r2SCAN+rVV10 gives a slab model of the monoclinic HfO2 (001) surface (P21/c, free-standing, 6 cation layers) (p(2×1), clean surfaces, 1 substitutional Ta at Hf sites with 1 N at O sites per 53 Å² cell, dopants in the surface cation layer) (remark: not checked against measurements) a shortest distance from Ta to N of 2.00 Å and a mean change in the bond vectors far from the dopants of 0.01 Å.